| compound | symmetry | case | experiment | theory | remark | result |
|---|---|---|---|---|---|---|
| SrGeP2O8 | C2/m | - | - | DFT (PBEsol) | - | modulus of rigidity (Hill average) 55.97 GPa; VRH Young's modulus 136.8 GPa; Poisson's ratio (Voigt–Reuss–Hill average) 0.222; v_L (polycrystal) 6.286 km s⁻¹; transverse wave speed c_T in a polycrystalline solid 3.757 km s⁻¹ |
| AgC5N6H3 | P21/c | +2.4% uniaxial strain along [001] | - | hybrid DFT (HSE06) | - | calculated band-gap energy 2.87 eV |
| Mn5Co6Zn | Cmmm | - | - | DFT (PBEsol) | doubtful | DOS near E_F (about ±0.4 eV) 0.847 states/eV per atom |
| Ni2CoCuIn2 | P3m1 | - | - | vdW-DF2 | doubtful: it includes the strain energy of another functional's geometry | formation energy 0.24 eV/atom |
| Al4In2N3As3 | P3m1 | - | - | rSCAN | - | DOS near E_F (about ±0.4 eV) 0.070 states/eV per atom |
| cubic perovskite strontium ferrate(IV) | Pm-3m | +2% biaxial strain in the (111) plane, other dimensions held | unstrained SrFeO3 (cubic perovskite, Pm-3m): ordered moment = 2.7 μB (for Fe, spiral order, near-stoichiometric oxygen) | DFT (r2SCAN) | - | DOS near E_F (about ±0.2 eV) 0.143 states/eV per atom; spin polarisation near the Fermi level 41.49 %; maximum local spin moment 3.439 μ_B; average in-plane stress (tensile positive) 7.375 GPa |
| HfSeH2 | R3m | - | - | DFT (PBEsol) | - | B_0 115 GPa |
| ordered Cd0.8Zn0.2S0.2Te0.8 | Cm | - | - | DFT (PBEsol) | - | CBM effective mass 0.06 m₀ |
| ordered In0.25Al0.75As | Amm2 | - | - | GFN1-xTB (tight binding) | - | total-energy difference E − E(ordered Pmm2) 10.16 meV per atom |
| CuSrSeF | P4/nmm | +1.5% biaxial strain in the (001) plane | - | HLE17 | - | median optical transition energy 6.319 eV |
| TaMoC2 | P-6m2 | - | - | DFT (r2SCAN) | - | θ_D from the mean sound velocity 603.7 K |
| PbIn2ZnAs4 | I-42m | - | - | PET-OMat-S (machine-learned potential) | - | volume per atom 28.7 Å3/atom |